Computed values

When Ni₂Ti₂GeSi (Pmc2₁, no. 26) is calculated with MACE-MPA-0 (machine-learned potential), the lowest optical phonon at the zone centre (negative if imaginary) is 99.09 cm⁻¹.
We ran PBEsol on Bi₃La₇N₂ (Cmmm, no. 65) and found that its lowest optical phonon at the zone centre (negative if imaginary) is 38.03 cm⁻¹.
We ran MACE-MPA-0 (machine-learned potential) on In₃HfSc₂ (P4/mmm, no. 123) and found that its lowest optical phonon at the zone centre (negative if imaginary) is 58.95 cm⁻¹.
We ran PBEsol on CrVTaC₂ (R3m, no. 160) and found that its lowest optical phonon at the zone centre (negative if imaginary) is 128.7 cm⁻¹.
When CdSnO₃ (cadmium metastannate) (R3c, no. 161) is calculated with MACE-MPA-0 (machine-learned potential), the lowest optical phonon at the zone centre (negative if imaginary) is 89.24 cm⁻¹.
We ran rVV10 on Sn3Pt2S10 (C2/m) and found that its lowest optical phonon at the zone centre (negative if imaginary) is 36.26 cm⁻¹.
When CrW₂TiN₂ (P4mm, no. 99) is calculated with MACE-MPA-0 (machine-learned potential), the lowest optical phonon at the zone centre (negative if imaginary) is 75.75 cm⁻¹.
When Sc₂Te₃ (scandium(III) telluride) (P2₁/m, no. 11) is calculated with PBEsol, the lowest optical phonon at the zone centre (negative if imaginary) is 54.34 cm⁻¹.
When Y₃Mg₂ (P4/mmm, no. 123) is calculated with MEAM (force field), the lowest optical phonon at the zone centre (negative if imaginary) is 45.73 cm⁻¹.
When PdSrF₆ (R3̄m, no. 166) is calculated with PBEsol, the lowest optical phonon at the zone centre (negative if imaginary) is -53.51 cm⁻¹.
When Ti₂TaO₆ (P3̄1m, no. 162) is calculated with PBEsol, the lowest optical phonon at the zone centre (negative if imaginary) is 137.0 cm⁻¹.
We ran MACE-MPA-0 (machine-learned potential) on Ni₂Co₇Ir (C2/m, no. 12) and found that its lowest optical phonon at the zone centre (negative if imaginary) is 88.87 cm⁻¹.
We ran PBEsol on Ga₅IrSc₃ (P6̄2m, no. 189) and found that its lowest optical phonon at the zone centre (negative if imaginary) is 102.6 cm⁻¹.
When AlCr₄Te₈ (F4̄3m, no. 216) is calculated with MACE-MPA-0 (machine-learned potential), the lowest optical phonon at the zone centre (negative if imaginary) is 54.80 cm⁻¹.
We ran PBEsol on AgPdCaSi₂ (I4̄m2, no. 119) and found that its lowest optical phonon at the zone centre (negative if imaginary) is 106.6 cm⁻¹.
When RuTi₂Si₂ (P4/mbm, no. 127) is calculated with PET-MAD-S 1.6 (machine-learned potential), the lowest optical phonon at the zone centre (negative if imaginary) is 93.99 cm⁻¹.
When SnSrRb₂Te₄ (I4̄2m, no. 121) is calculated with SevenNet-0 (machine-learned potential), the lowest optical phonon at the zone centre (negative if imaginary) is 38.12 cm⁻¹.
When LaYSbO2 (I4mm) is calculated with MACE-MPA-0 (machine-learned potential), the lowest optical phonon at the zone centre (negative if imaginary) is 52.49 cm⁻¹.
We ran PET-OMat-S (machine-learned potential) on TiSnS3Se (Imm2) and found that its lowest optical phonon at the zone centre (negative if imaginary) is -83.12 cm⁻¹.
When In₄Cu₂Au (C2/m, no. 12) is calculated with LDA, the lowest optical phonon at the zone centre (negative if imaginary) is 69.84 cm⁻¹.
When Pd₂V₂C (R3̄m, no. 166) is calculated with PBEsol, the lowest optical phonon at the zone centre (negative if imaginary) is 75.86 cm⁻¹.
We ran PET-OMat-S (machine-learned potential) on SnInAu (F4̄3m, no. 216) and found that its lowest optical phonon at the zone centre (negative if imaginary) is 100.5 cm⁻¹.
We ran PBEsol on IrPdGe (P4/nmm) and found that its lowest optical phonon at the zone centre (negative if imaginary) is 35.44 cm⁻¹.
We ran MACE-MPA-0 (machine-learned potential) on Rh₅Cr₂ (C2/c, no. 15) and found that its lowest optical phonon at the zone centre (negative if imaginary) is 113.6 cm⁻¹.